r2SCAN+rVV10 with HSE06 band edges predicts that the Fm-3m potassium iodide (100)/R-3c aluminum fluoride (01-12) interface has a hole barrier from KI into AlF3 of 5.35 eV and an electron barrier from AlF3 into KI of -0.690 eV. r2SCAN+rVV10 with HSE06 band edges predicts that F-43m BN(100) on Pbca PdS2(001) has a hole barrier from BN into PdS2 of -0.793 eV and an electron barrier from PdS2 into BN of 4.09 eV. r2SCAN+rVV10 with HSE06 band edges gives P4mm PbTiO3(100) on P-4m2 AlInAs2(100) [zincblende (110)] a hole barrier from PbTiO3 into AlInAs2 of -2.11 eV and an electron barrier from AlInAs2 into PbTiO3 of -0.652 eV. r2SCAN+rVV10 with HSE06 band edges predicts that the Cmc2_1 strontium bismuth tantalate (100)/I-4 CZTS (001) interface, fit 3 has a hole barrier from SrBi2Ta2O9 into Cu2ZnSnS4 of -2.38 eV and an electron barrier from Cu2ZnSnS4 into SrBi2Ta2O9 of 0.0232 eV. r2SCAN+rVV10 with HSE06 band edges predicts that the Pbam lead zirconate (100)/I-42d copper indium diselenide (110) interface has a hole barrier from PbZrO3 into CuInSe2 of -0.819 eV and an electron barrier from CuInSe2 into PbZrO3 of 1.97 eV. r2SCAN+rVV10 with HSE06 band edges predicts that the P2_1/m titanium trisulfide (001)/Pna2_1 cadmium diphosphide (010) interface, fit 2 has a hole barrier from TiS3 into CdP2 of -0.558 eV and an electron barrier from CdP2 into TiS3 of -1.59 eV. r2SCAN+rVV10 with HSE06 band edges gives the F-43m aluminum antimonide (110)/P-4m2 InGaSb2 (112) [zincblende (110)] interface a hole barrier from AlSb into InGaSb2 of -0.621 eV and an electron barrier from InGaSb2 into AlSb of 0.821 eV. r2SCAN+rVV10 with HSE06 band edges gives the Fd-3m silicon (110)/P-42_1m barium triselenide (100) interface, fit 4 a hole barrier from Si into BaSe3 of 0.893 eV and an electron barrier from BaSe3 into Si of 0.152 eV. r2SCAN+rVV10 with HSE06 band edges predicts that I-42d CaGeN2(110) on P-3m1 Pr2O3(01-11), fit 2 (remark: 4f levels left out) has a hole barrier from CaGeN2 into Pr2O3 of 1.16 eV and an electron barrier from Pr2O3 into CaGeN2 of -0.0251 eV. r2SCAN+rVV10 with HSE06 band edges predicts that the R-3m RbNdO2 (10-14)/I-4 CZTS (001) interface (remark: 4f levels left out) has a hole barrier from RbNdO2 into Cu2ZnSnS4 of -1.90 eV and an electron barrier from Cu2ZnSnS4 into RbNdO2 of 1.56 eV. r2SCAN+rVV10 with HSE06 band edges predicts that the P-3m1 SrMg2Bi2 (0001)/P3_221 silica (10-11) interface, fit 3 has a hole barrier from SrMg2Bi2 into SiO2 of 5.31 eV and an electron barrier from SiO2 into SrMg2Bi2 of -1.99 eV. r2SCAN+rVV10 with HSE06 band edges gives the F-43m gallium phosphide (111)B/P6_3/mmc SrCuAs (0001) interface a hole barrier from GaP into SrCuAs of -0.681 eV and an electron barrier from SrCuAs into GaP of 1.01 eV. r2SCAN+rVV10 with HSE06 band edges predicts that the P-3m1 CaMg2Sb2 (0001)/R-3m Sb2Te2Se (0001) interface, fit 2 has a hole barrier from CaMg2Sb2 into Sb2Te2Se of 0.376 eV and an electron barrier from Sb2Te2Se into CaMg2Sb2 of 1.34 eV. r2SCAN+rVV10 with HSE06 band edges gives the F-43m gallium arsenide (110)/P6_3mc indium nitride (11-20) interface a hole barrier from GaAs into InN of 0.731 eV and an electron barrier from InN into GaAs of 1.35 eV. Experimentally, the interface of InN with GaAs has a valence band offset of 0.94 eV (in size, (111) face, InN on GaAs(111), type II, photoemission) and a conduction band offset of 1.66 eV (in size, (111) face, InN on GaAs(111), type II, photoemission). r2SCAN+rVV10 with HSE06 band edges predicts that I4/mmm Li2CN2(101) on Pnma Ca2Si(100) has a hole barrier from Li2CN2 into Ca2Si of -2.97 eV and an electron barrier from Ca2Si into Li2CN2 of 1.27 eV. r2SCAN+rVV10 with HSE06 band edges gives the P2_1/c tantalum oxynitride (11-1)/Pm-3m KHgF3 (100) interface a hole barrier from TaON into KHgF3 of 1.15 eV and an electron barrier from KHgF3 into TaON of 2.06 eV. r2SCAN+rVV10 with HSE06 band edges predicts that the Fm-3m potassium bromide (100)/Cmc2_1 disilicon dinitride oxide (010) interface has a hole barrier from KBr into Si2N2O of -0.347 eV and an electron barrier from Si2N2O into KBr of -1.48 eV. r2SCAN+rVV10 with HSE06 band edges predicts that the P4_2/mnm magnesium fluoride (110)/Fm-3m potassium hydride (100) interface, fit 2 has a hole barrier from MgF2 into KH of -4.67 eV and an electron barrier from KH into MgF2 of 0.455 eV. r2SCAN+rVV10 with HSE06 band edges predicts that P21 Te2O5(100) on F-43m GaAs(111)B has a hole barrier from Te2O5 into GaAs of -2.51 eV and an electron barrier from GaAs into Te2O5 of -0.481 eV. r2SCAN+rVV10 with HSE06 band edges predicts that the F-43m cadmium selenide (110)/Fd-3m zinc gallate (110) interface has a hole barrier from CdSe into ZnGa2O4 of 2.22 eV and an electron barrier from ZnGa2O4 into CdSe of -0.814 eV. r2SCAN+rVV10 with HSE06 band edges gives the Fm-3m lutetium nitride (100)/P6_3mc zinc oxide (10-10) interface a hole barrier from LuN into ZnO of 2.00 eV and an electron barrier from ZnO into LuN of 0.542 eV. r2SCAN+rVV10 with HSE06 band edges predicts that the I-4 zinc indium selenide (100)/Fd-3m magnesium aluminate (100) interface has a hole barrier from ZnIn2Se4 into MgAl2O4 of 2.73 eV and an electron barrier from MgAl2O4 into ZnIn2Se4 of -2.72 eV. r2SCAN+rVV10 with HSE06 band edges gives the P-3m1 neodymium oxyselenide (0001)/P-3m1 lanthanum oxide (0001) interface (remark: 4f levels left out) a hole barrier from Nd2O2Se into La2O3 of 1.85 eV and an electron barrier from La2O3 into Nd2O2Se of -0.437 eV. r2SCAN+rVV10 with HSE06 band edges gives the Pnma Sr3GeO (010)/P2/c scandium niobate (010) interface a hole barrier from Sr3GeO into ScNbO4 of 4.73 eV and an electron barrier from ScNbO4 into Sr3GeO of 0.250 eV.